Calculated properties

Within HSE06 on r2SCAN geometries, an O atom (bonded to 1 Ga and 2 Zn at 1.84 to 1.93 Å) in low-density a-InGaZnO4 model with ρ = 5.24 g·cm⁻³ (quenched sample no. 2, free of defects) (remark: such values missed their lab check; a learned potential made the glass) is found to have a ¹⁷O C_Q of 4.25 MHz.